Relaxed structures from a DFT study of F on N's site at the threading mixed (a+c) dislocation in GaN (P63mc)

They can include metastable forms and reference structures, such as a clean host or a free molecule. Learned potentials proposed many of the starting structures, and made any amorphous part.

The defect in the dipole's cell (FGa336N335, charge -1, net moment 1 μB), relaxed in r2SCAN:
672
Lattice="19.2073 -19.3712 2.4399 18.9034 19.3712 -3.2153 0 0 10.3674" pbc="T T T"
N 13.792 12.019 -2.009
N 21.728 9.214 -1.758
N 17.004 11.977 -1.776
N 23.361 11.994 -1.769
N 20.206 11.977 -1.708
N 15.647 14.819 -1.657
N 18.815 14.756 -1.581
N 21.967 14.761 -1.592
Ga 28.047 7.449 -1.523
Ga 13.718 10.12 -1.464
Ga 26.462 10.163 -1.37
N 20.656 17.539 -1.379
N 17.484 17.569 -1.361
Ga 15.312 7.276 -1.337
Ga 26.619 4.717 -1.166
Ga 24.92 7.424 -1.212
Ga 16.925 10.103 -1.207
Ga 23.317 10.157 -1.164
Ga 15.412 12.933 -1.175
Ga 24.958 12.917 -1.166
Ga 18.56 7.343 -1.116
Ga 21.766 7.386 -1.081
Ga 20.138 10.126 -1.111
Ga 18.621 12.89 -1.052
Ga 23.504 4.652 -0.969
Ga 21.805 12.906 -1.049
Ga 28.579 2.08 -0.873
Ga 20.332 4.612 -0.924
Ga 17.274 15.69 -0.892
Ga 20.419 15.674 -0.877
Ga 25.426 1.929 -0.77
Ga 22.277 1.871 -0.681
Ga 19.108 18.455 -0.655
Ga 35.327 0.96 -0.602
Ga 32.182 1.231 -0.641
Ga 19.123 1.826 -0.646
N 32.572 4.783 -0.38
N 7.085 4.652 -0.26
Ga 12.844 0.544 -0.122
Ga 34.162 3.768 -0.118
N 10.36 4.585 -0.087
Ga 9.883 0.849 0.048
N 8.868 7.41 -0.04
Ga 3.575 0.925 0.083
Ga 6.738 0.92 0.063
N 10.539 10.225 0.148
N 29.555 4.804 0.24
Ga 16.776 -3.796 0.301
Ga 5.449 3.705 0.284
N 12.127 7.326 0.265
Ga 8.658 3.674 0.353
N 13.734 4.404 0.438
N 27.985 7.476 0.417
Ga 7.214 6.484 0.469
N 13.753 10.155 0.505
Ga 11.93 3.582 0.581
N 15.341 7.27 0.633
N 26.415 10.188 0.574
N 12.202 -4.77 0.726
Ga 31.187 4.079 0.703
Ga 10.43 6.424 0.671
N 24.895 7.424 0.734
Ga 15.396 -6.587 0.824
F 32.03 -4.601 0.779
N 26.59 4.699 0.776
N 18.573 7.327 0.846
N 16.94 10.111 0.757
N 20.132 10.133 0.846
N 23.291 10.17 0.786
N 15.418 12.959 0.789
N 24.911 12.951 0.783
N 10.649 -7.435 0.884
N 17.121 4.502 0.932
Ga 29.61 6.605 0.868
N 21.763 7.378 0.872
Ga 12.092 9.211 0.93
N 18.608 12.914 0.907
N 21.775 12.931 0.904
Ga 31.364 -6.483 0.978
N 20.352 4.584 1.035
N 23.509 4.634 0.981
N 33.511 -1.677 1.069
N 28.628 2.016 1.079
Ga 13.679 6.29 1.059
Ga 28.027 9.274 1.055
N 17.214 15.724 1.065
N 20.374 15.709 1.077
N 7.564 -7.385 1.244
Ga 13.843 -4.058 1.182
N 25.452 1.9 1.186
Ga 13.743 12.023 1.223
Ga 12.281 -6.583 1.333
N 9.235 -4.664 1.276
N 30.286 -0.532 1.316
N 32.23 1.319 1.302
N 15.993 1.647 1.345
N 19.145 1.785 1.311
N 22.3 1.843 1.275
Ga 26.507 6.534 1.292
Ga 15.301 9.156 1.257
Ga 24.892 9.249 1.343
N 19.069 18.495 1.299
N 27.285 -0.797 1.443
N 35.36 1.028 1.359
Ga 28.194 3.84 1.36
Ga 16.962 6.391 1.428
Ga 18.532 9.19 1.447
Ga 16.976 11.966 1.444
Ga 10.7 -9.24 1.495
N 6.183 -4.605 1.518
N 24.181 -0.908 1.531
Ga 23.376 6.483 1.507
Ga 21.734 9.223 1.474
Ga 20.19 11.971 1.521
Ga 23.362 11.991 1.466
Ga 33.462 -3.506 1.569
N 11.2 -1.981 1.569
N 21.039 -0.957 1.61
Ga 15.579 3.52 1.581
Ga 25.125 3.746 1.633
Ga 20.197 6.447 1.554
Ga 21.943 14.747 1.641
Ga 15.568 14.78 1.611
N 29.232 -3.475 1.652
N 8.067 -1.844 1.702
N 14.749 -1.36 1.697
N 17.876 -1.051 1.7
Ga 18.799 3.653 1.733
Ga 21.988 3.702 1.738
Ga 18.771 14.741 1.653
Ga 9.175 -6.503 1.786
N 26.124 -3.661 1.823
N 4.914 -1.827 1.792
Ga 35.166 -0.842 1.813
N 12.823 0.575 1.808
N 34.142 3.858 1.818
Ga 10.838 -3.82 1.855
N 22.968 -3.706 1.868
Ga 32.087 -0.618 1.872
Ga 27.111 1.056 1.882
Ga 30.324 1.416 1.939
Ga 17.46 17.536 1.865
Ga 20.628 17.517 1.85
N 19.837 -3.746 1.982
N 3.604 0.948 2.038
N 6.763 0.947 2.018
N 9.897 0.889 1.999
Ga 20.782 0.914 2.036
Ga 23.939 0.958 1.969
N 23.073 -14.721 2.14
N 24.801 -6.463 2.107
Ga 28.96 -1.672 2.092
Ga 17.651 0.836 2.086
Ga 33.831 2.004 2.131
N 19.901 -14.724 2.206
N 23.265 -9.227 2.242
N 21.608 -6.49 2.151
N 28.062 -6.409 2.246
N 16.752 -3.879 2.236
Ga 7.784 -3.704 2.152
Ga 25.829 -1.781 2.228
Ga 14.645 0.583 2.246
N 5.475 3.727 2.242
N 21.63 -11.982 2.271
N 24.83 -11.963 2.258
N 20.089 -9.251 2.346
N 26.489 -9.192 2.311
Ga 4.662 -3.687 2.288
Ga 22.676 -1.835 2.307
N 8.688 3.707 2.316
N 16.781 -14.665 2.391
N 18.474 -11.973 2.432
N 18.464 -6.539 2.352
Ga 19.527 -1.881 2.402
Ga 12.874 -1.395 2.407
Ga 9.71 -0.996 2.399
N 7.238 6.499 2.43
Ga 27.867 -4.464 2.532
Ga 16.375 -2.033 2.519
Ga 3.366 -0.917 2.528
Ga 6.533 -0.923 2.476
N 11.96 3.604 2.537
N 31.075 3.783 2.515
Ga 19.611 -18.452 2.563
N 16.937 -9.258 2.611
Ga 21.455 -4.622 2.64
Ga 24.608 -4.577 2.567
N 10.465 6.438 2.638
Ga 21.479 -15.681 2.744
N 15.339 -11.937 2.75
Ga 11.561 1.708 2.728
Ga 8.388 1.827 2.746
Ga 5.219 1.859 2.737
Ga 23.232 -7.366 2.804
N 15.337 -6.559 2.763
Ga 18.368 -4.684 2.833
Ga 2.051 1.851 2.764
N 29.549 6.548 2.805
Ga 18.335 -15.683 2.853
Ga 20.063 -12.921 2.946
Ga 23.226 -12.901 2.86
Ga 21.696 -10.151 2.927
Ga 24.877 -10.112 2.904
Ga 20.082 -7.411 2.927
Ga 26.447 -7.301 2.851
N 31.402 -6.313 2.901
Ga 32.677 4.69 2.865
N 12.126 9.196 2.903
N 13.79 -9.239 3.006
N 13.722 -3.773 3
Ga 7.103 4.627 2.961
N 13.738 6.296 3.037
N 27.977 9.248 2.995
Ga 18.551 -10.166 3.111
Ga 28.088 -10.091 3.055
Ga 10.361 4.541 3.125
Ga 16.938 -12.894 3.179
N 12.209 -11.893 3.191
Ga 16.965 -7.442 3.223
Ga 29.691 -7.24 3.207
N 26.452 6.494 3.236
Ga 8.854 7.398 3.175
N 15.344 9.138 3.226
N 13.804 11.975 3.184
N 12.217 -6.524 3.272
Ga 15.31 -4.721 3.32
N 28.099 3.753 3.298
N 24.864 9.235 3.289
Ga 15.416 -10.146 3.443
N 10.643 -9.204 3.436
N 33.266 -3.524 3.441
N 16.992 6.369 3.393
N 18.55 9.184 3.407
N 21.728 9.214 3.426
Ga 10.497 10.221 3.355
N 17.008 11.972 3.408
N 23.361 11.995 3.415
N 15.534 3.522 3.526
Ga 29.701 4.747 3.486
N 20.188 6.425 3.51
N 23.342 6.455 3.456
Ga 12.081 7.302 3.473
N 20.206 11.978 3.477
Ga 13.834 -12.806 3.591
N 25.06 3.699 3.579
N 15.639 14.812 3.558
N 18.807 14.76 3.609
N 21.965 14.762 3.593
Ga 13.842 -7.446 3.666
N 9.114 -6.459 3.729
N 18.762 3.621 3.692
N 21.938 3.662 3.691
Ga 13.765 4.42 3.671
Ga 28.048 7.449 3.661
Ga 13.718 10.114 3.725
Ga 31.537 -4.436 3.847
N 10.739 -3.734 3.79
N 35.134 -0.818 3.766
N 32.097 -0.607 3.808
N 27.047 1.014 3.839
Ga 15.314 7.271 3.847
Ga 26.462 10.163 3.814
N 20.655 17.539 3.806
N 17.483 17.566 3.823
Ga 12.271 -10.109 3.864
N 23.873 0.91 3.924
N 30.277 1.332 3.879
Ga 12.353 -4.725 3.972
N 17.6 0.793 4.035
N 20.725 0.866 3.989
Ga 26.62 4.716 4.018
Ga 24.921 7.424 3.972
Ga 16.924 10.1 3.975
Ga 23.317 10.157 4.02
Ga 15.399 12.922 3.998
Ga 24.958 12.917 4.018
Ga 10.716 -7.416 4.129
N 7.715 -3.653 4.097
N 28.88 -1.682 4.055
N 33.837 2.076 4.081
Ga 17.085 4.549 4.147
Ga 18.561 7.341 4.068
Ga 21.766 7.386 4.103
Ga 20.138 10.127 4.073
Ga 18.616 12.892 4.131
Ga 21.804 12.906 4.135
N 4.608 -3.646 4.238
N 25.761 -1.833 4.184
N 14.606 0.554 4.179
Ga 23.505 4.652 4.215
N 22.613 -1.888 4.261
Ga 33.491 -1.734 4.334
N 12.817 -1.32 4.342
Ga 28.581 2.08 4.312
Ga 20.333 4.611 4.26
Ga 17.24 15.688 4.296
Ga 20.412 15.673 4.307
N 19.469 -1.937 4.356
N 6.476 -0.876 4.432
N 9.651 -0.943 4.358
Ga 25.427 1.928 4.414
N 19.639 -18.42 4.52
Ga 7.59 -7.386 4.486
Ga 9.266 -4.69 4.521
N 24.554 -4.628 4.522
N 27.762 -4.566 4.503
N 16.369 -2.114 4.468
N 3.318 -0.876 4.482
Ga 32.182 1.238 4.544
Ga 19.124 1.825 4.538
Ga 22.278 1.87 4.503
Ga 19.102 18.452 4.529
N 21.392 -4.669 4.59
Ga 30.283 -0.546 4.569
Ga 35.337 0.971 4.59
Ga 15.974 1.72 4.568
N 21.499 -15.659 4.698
Ga 27.28 -0.773 4.681
N 11.498 1.793 4.685
N 2.006 1.89 4.718
N 5.176 1.898 4.692
N 8.349 1.875 4.702
N 18.346 -15.646 4.803
N 23.236 -12.887 4.815
N 23.202 -7.391 4.759
N 26.444 -7.338 4.818
N 18.284 -4.745 4.777
Ga 6.176 -4.621 4.755
Ga 11.149 -2.069 4.803
Ga 21.024 -0.921 4.838
Ga 24.171 -0.881 4.763
N 32.572 4.784 4.803
N 20.057 -12.904 4.896
N 21.679 -10.153 4.878
N 24.882 -10.117 4.862
N 20.03 -7.435 4.874
Ga 8.036 -1.878 4.929
Ga 14.723 -1.28 4.935
Ga 17.861 -0.991 4.923
N 7.086 4.651 4.923
N 28.119 -10.098 5.022
Ga 26.125 -3.624 5.043
Ga 29.26 -3.435 5.003
Ga 4.886 -1.848 5.021
N 16.911 -12.868 5.121
N 18.515 -10.167 5.056
Ga 22.958 -3.673 5.098
Ga 12.845 0.544 5.062
Ga 34.163 3.771 5.067
N 10.36 4.584 5.097
N 8.867 7.408 5.144
N 16.893 -7.474 5.165
N 29.756 -7.265 5.176
Ga 19.83 -3.708 5.216
Ga 9.884 0.848 5.231
Ga 6.739 0.92 5.247
Ga 18.094 -17.507 5.273
Ga 24.789 -6.422 5.333
N 15.188 -4.814 5.256
Ga 3.578 0.926 5.267
N 10.535 10.217 5.333
Ga 19.953 -14.757 5.44
Ga 23.108 -14.745 5.369
N 15.36 -10.16 5.383
Ga 21.611 -6.46 5.382
N 29.555 4.805 5.423
N 12.127 7.324 5.449
N 13.771 -12.836 5.53
Ga 21.66 -11.989 5.504
Ga 24.84 -11.966 5.484
Ga 23.273 -9.21 5.472
Ga 26.475 -9.172 5.532
Ga 28.027 -6.345 5.466
Ga 16.777 -3.797 5.484
Ga 5.449 3.705 5.468
Ga 8.658 3.674 5.537
Ga 16.855 -14.715 5.631
Ga 20.117 -9.24 5.582
N 13.765 -7.48 5.606
Ga 18.488 -6.51 5.592
N 13.735 4.403 5.623
N 27.985 7.476 5.601
Ga 18.526 -11.991 5.671
N 31.845 -4.591 5.705
Ga 7.214 6.483 5.653
N 13.748 10.153 5.698
N 12.208 -10.135 5.803
Ga 11.931 3.582 5.765
N 15.341 7.27 5.818
N 26.415 10.188 5.758
Ga 16.986 -9.268 5.853
N 12.202 -4.77 5.91
Ga 31.187 4.08 5.887
Ga 10.43 6.424 5.855
N 24.895 7.424 5.917
N 16.939 10.111 5.941
Ga 15.406 -11.972 5.991
Ga 15.396 -6.587 6.008
N 26.59 4.699 5.959
N 18.573 7.327 6.03
N 20.131 10.133 6.029
N 23.291 10.17 5.969
N 15.408 12.947 5.969
N 24.91 12.951 5.967
N 10.649 -7.435 6.068
Ga 31.393 -6.361 6.12
N 17.121 4.502 6.117
Ga 29.61 6.605 6.052
N 21.763 7.379 6.056
Ga 12.089 9.209 6.111
N 18.602 12.913 6.09
N 21.773 12.931 6.088
Ga 13.848 -9.271 6.25
N 20.352 4.584 6.219
N 23.509 4.635 6.165
Ga 13.679 6.291 6.242
Ga 28.027 9.274 6.239
N 33.507 -1.716 6.284
N 28.629 2.017 6.263
N 17.182 15.721 6.252
N 20.363 15.708 6.261
Ga 12.277 -11.933 6.434
N 7.564 -7.385 6.428
Ga 13.843 -4.058 6.366
N 25.45 1.902 6.369
Ga 15.299 9.159 6.436
Ga 13.722 12.037 6.377
Ga 12.281 -6.582 6.517
N 9.235 -4.663 6.46
N 30.281 -0.533 6.495
N 35.357 1.013 6.549
N 32.229 1.317 6.485
N 15.992 1.647 6.529
N 19.145 1.785 6.495
N 22.3 1.844 6.458
Ga 28.194 3.841 6.544
Ga 26.507 6.535 6.476
Ga 24.891 9.25 6.527
N 19.059 18.491 6.483
Ga 33.221 -3.627 6.637
N 27.279 -0.791 6.621
Ga 16.962 6.392 6.611
Ga 18.531 9.191 6.63
Ga 16.968 11.968 6.624
Ga 23.361 11.992 6.649
Ga 10.7 -9.24 6.679
N 6.182 -4.605 6.702
N 24.179 -0.907 6.715
Ga 20.197 6.448 6.737
Ga 23.375 6.484 6.69
Ga 21.733 9.224 6.657
Ga 20.186 11.972 6.703
Ga 15.5 14.785 6.734
N 11.2 -1.981 6.753
N 21.038 -0.957 6.793
Ga 15.577 3.521 6.763
Ga 25.125 3.748 6.817
Ga 18.751 14.742 6.827
Ga 21.936 14.748 6.823
N 29.22 -3.461 6.899
N 8.066 -1.844 6.885
N 14.749 -1.36 6.881
N 17.875 -1.05 6.883
Ga 18.799 3.653 6.917
Ga 21.988 3.702 6.921
Ga 9.175 -6.502 6.97
Ga 10.837 -3.82 7.039
N 26.113 -3.66 6.997
N 4.913 -1.827 6.976
Ga 35.148 -0.872 6.998
Ga 32.086 -0.629 7.046
N 12.823 0.576 6.991
N 34.142 3.854 7.002
Ga 17.444 17.531 7.044
Ga 20.622 17.517 7.032
N 22.965 -3.705 7.051
Ga 27.108 1.06 7.066
Ga 30.326 1.415 7.124
N 18.052 -17.46 7.227
N 19.836 -3.746 7.165
N 3.604 0.948 7.222
N 6.763 0.947 7.202
N 9.897 0.89 7.183
Ga 20.782 0.915 7.22
Ga 23.938 0.96 7.152
N 23.074 -14.721 7.324
N 21.608 -6.49 7.335
N 24.8 -6.462 7.293
Ga 7.783 -3.704 7.336
Ga 28.945 -1.644 7.299
Ga 17.65 0.836 7.27
Ga 33.831 1.998 7.313
N 19.903 -14.723 7.39
N 24.83 -11.963 7.442
N 23.265 -9.228 7.426
N 28.059 -6.41 7.432
N 16.751 -3.879 7.42
Ga 25.825 -1.779 7.411
Ga 14.645 0.584 7.43
N 5.476 3.727 7.426
N 21.63 -11.981 7.455
N 20.089 -9.25 7.529
N 26.488 -9.193 7.494
N 18.464 -6.539 7.535
Ga 4.66 -3.687 7.472
Ga 22.674 -1.835 7.491
N 8.689 3.708 7.5
N 16.782 -14.664 7.575
N 18.474 -11.973 7.616
Ga 19.526 -1.88 7.586
Ga 12.874 -1.394 7.591
Ga 9.71 -0.996 7.582
N 7.239 6.5 7.614
Ga 19.616 -18.449 7.748
Ga 27.828 -4.466 7.726
Ga 16.375 -2.033 7.702
Ga 3.365 -0.918 7.712
Ga 6.532 -0.923 7.66
N 11.96 3.606 7.721
N 31.074 3.784 7.698
N 16.937 -9.257 7.795
Ga 21.453 -4.622 7.824
Ga 24.602 -4.577 7.753
N 10.466 6.441 7.822
Ga 21.48 -15.681 7.928
N 15.339 -11.936 7.933
N 15.337 -6.559 7.946
Ga 11.561 1.709 7.911
Ga 2.049 1.849 7.948
Ga 8.388 1.828 7.93
Ga 5.218 1.859 7.921
Ga 18.337 -15.679 8.038
Ga 23.226 -12.901 8.044
Ga 23.23 -7.367 7.988
Ga 26.445 -7.304 8.035
Ga 18.368 -4.684 8.017
Ga 32.678 4.688 8.049
N 29.549 6.548 7.989
Ga 20.063 -12.92 8.13
Ga 21.696 -10.151 8.111
Ga 24.876 -10.113 8.087
Ga 20.081 -7.411 8.11
N 31.384 -6.33 8.084
Ga 7.103 4.627 8.145
N 12.126 9.204 8.087
Ga 28.086 -10.093 8.235
N 13.79 -9.239 8.19
N 13.722 -3.773 8.183
N 13.737 6.3 8.221
N 27.977 9.248 8.179
Ga 18.551 -10.166 8.295
Ga 10.361 4.543 8.309
Ga 16.938 -12.892 8.363
N 12.209 -11.893 8.375
Ga 16.965 -7.441 8.407
Ga 29.696 -7.25 8.363
N 26.452 6.495 8.419
Ga 8.854 7.399 8.36
N 15.341 9.151 8.408
N 12.217 -6.523 8.456
Ga 15.31 -4.721 8.503
N 28.099 3.754 8.481
N 24.864 9.235 8.473
Ga 10.491 10.211 8.544
Ga 15.416 -10.145 8.627
N 10.643 -9.203 8.62
N 33.125 -3.592 8.618
N 16.989 6.374 8.577
N 23.342 6.455 8.64
N 18.549 9.187 8.591
Ga 31.232 -4.376 8.73
N 15.533 3.524 8.709
Ga 29.701 4.746 8.669
N 20.187 6.426 8.694
Ga 12.082 7.304 8.658
Ga 13.834 -12.805 8.775
Ga 13.841 -7.446 8.85
N 25.059 3.7 8.762
N 9.113 -6.459 8.913
N 18.761 3.622 8.875
N 21.937 3.663 8.875
Ga 13.764 4.422 8.854
Ga 12.27 -10.109 9.048
N 10.739 -3.734 8.974
N 35.11 -0.838 8.95
N 32.082 -0.608 8.985
N 27.043 1.015 9.023
N 23.871 0.911 9.108
N 30.276 1.336 9.064
Ga 12.353 -4.725 9.156
N 28.867 -1.667 9.246
N 17.6 0.793 9.219
N 20.724 0.867 9.173
Ga 10.716 -7.416 9.313
N 7.714 -3.653 9.281
N 33.833 2.073 9.263
Ga 17.083 4.551 9.33
N 4.604 -3.646 9.422
N 22.61 -1.887 9.444
N 25.756 -1.832 9.367
N 14.606 0.554 9.363
N 19.467 -1.937 9.54
Ga 33.449 -1.78 9.468
N 12.817 -1.32 9.526
N 9.65 -0.943 9.542
N 6.474 -0.876 9.615
N 19.639 -18.422 9.704
Ga 7.59 -7.386 9.669
Ga 9.265 -4.689 9.704
N 24.548 -4.626 9.708
N 27.729 -4.564 9.686
N 16.368 -2.114 9.652
N 3.314 -0.877 9.666
N 21.39 -4.669 9.773
Ga 30.275 -0.544 9.756
Ga 15.974 1.721 9.752
N 21.499 -15.66 9.882
N 23.202 -7.391 9.943
Ga 6.173 -4.62 9.939
Ga 24.169 -0.88 9.946
Ga 27.276 -0.773 9.869
N 11.498 1.793 9.869
N 2.003 1.889 9.902
N 5.175 1.898 9.876
N 8.348 1.876 9.886
N 18.345 -15.65 9.988
N 23.236 -12.888 9.999
N 24.882 -10.117 10.046
N 26.444 -7.34 10.001
N 18.283 -4.745 9.96
Ga 11.148 -2.069 9.987
Ga 21.023 -0.921 10.022
N 20.057 -12.906 10.08
N 21.679 -10.154 10.062
N 20.03 -7.435 10.058
Ga 29.301 -3.473 10.109
Ga 8.035 -1.878 10.112
Ga 14.723 -1.279 10.119
Ga 17.86 -0.991 10.106
N 18.514 -10.168 10.239
N 28.119 -10.093 10.205
Ga 26.122 -3.622 10.235
Ga 4.883 -1.848 10.204
N 16.911 -12.869 10.304
N 16.893 -7.474 10.349
Ga 22.955 -3.673 10.282
N 29.763 -7.246 10.364
N 15.188 -4.815 10.44
Ga 19.829 -3.707 10.4
Ga 18.09 -17.513 10.456
Ga 24.788 -6.42 10.516
Ga 19.953 -14.758 10.624
Ga 23.108 -14.745 10.553
N 15.36 -10.161 10.567
Ga 21.611 -6.46 10.566
Ga 28.013 -6.326 10.646
N 13.771 -12.837 10.714
Ga 21.66 -11.989 10.688
Ga 24.84 -11.966 10.668
Ga 23.273 -9.21 10.656
Ga 26.473 -9.171 10.717
Ga 16.854 -14.717 10.815
Ga 20.117 -9.24 10.766
N 13.765 -7.481 10.789
Ga 18.488 -6.51 10.776
Ga 18.526 -11.991 10.854
N 12.208 -10.135 10.987
Ga 16.986 -9.268 11.036
Ga 15.406 -11.973 11.175
Ga 13.848 -9.271 11.434
Ga 12.277 -11.934 11.618
N 18.045 -17.466 12.41
